tetragonal Ag2CuAl (P4/mmm) by EAM (force field) => Voigt–Reuss–Hill shear modulus 40.54 GPa, aggregate Young's modulus Y (VRH) 109.6 GPa, elastic stiffness constant C11 155.3 GPa, elastic stiffness constant C12 105.7 GPa, elastic stiffness constant C13 106.5 GPa, elastic stiffness constant C33 156.6 GPa
hexagonal HfZrB4 (P6/mmm), (10-10) in-plane biaxial strain of -3%, no out-of-plane cell relaxation by OFR2 => N(E) within ~0.2 eV of E_F 0.098 states/eV per atom, E_strain 39.74 meV/atom, average in-plane stress (tensile positive) -22.24 GPa
rhombohedral Ag4Sn3Se8 (R-3m), biaxially strained by -0.8% in the (11-20) plane by r²SCAN => lattice parameter along the a axis 7.923 Å, length of lattice vector c 20.35 Å, theoretical density 6.340 g/cc, mean nearest-neighbour (NN) spacing 2.666 Å, min. Sn–1NN distance 2.721 Å, maximum distance from Sn to its first-shell neighbors 2.765 Å
monoclinic HgBi2O4 (C2/m) by PBEsol => formation energy -0.96 eV atom⁻¹
rhombohedral Pb2CaB6O12 (R-3), biaxially strained by -0.75% in the (0001) plane by revM11 => computed smallest valence-to-conduction band gap at the same k-point 10.82 eV
cubic NaVBr6 (F-43m) by HSEsol => computed smallest valence-to-conduction band gap at the same k-point 1.141 eV, 50th-percentile optical transition energy 2.225 eV
orthorhombic Sc2AgLi (Cmcm) by PET-OMat-S (machine-learned potential) (remark: without LO-TO splitting) => highest-frequency Γ mode without LO–TO splitting 360 cm-1
rhombohedral MoS2 (R-3m), lattice parameters set to NbS2 values by GFN1-xTB (tight binding) => elastic stiffness constant C13 66.14 GPa, elastic stiffness constant C33 236.2 GPa, elastic stiffness constant C44 23.78 GPa, Hill-averaged Poisson ratio 0.314
tetragonal LaAu4Zn3 (P4/mmm) by PBEsol => formation energy -0.36 eV atom⁻¹
tetragonal Cd2GeO4 (I4/mmm) by vdW-DF-C09 (remark: doubtful) => direction-averaged hole mass m_h (harmonic mean) 2.672 m₀
rhombohedral FeI3 (R-3) by TASK => net magnetic moment μ 1.25 Bohr magnetons per atom
SnSi2 (Pmna), +1% uniaxial strain along [010] by PBEsol => computed energy band gap 0.00 eV
tetragonal Sr2Pd4As3Pb (P-4m2) by r²SCAN => N(E) within ~0.2 eV of E_F 0.544 states/eV per atom
orthorhombic Au3NbTe4 (Imm2) by SevenNet-0 (machine-learned potential) => cell volume per atom 30.1 Å3/atom
orthorhombic Ru3CuAl4 (Cmmm) by r²SCAN => formation energy -0.72 eV atom⁻¹
hexagonal LaSeF (P63/mmc) by PBEsol => cell volume per atom 20.4 Å3/atom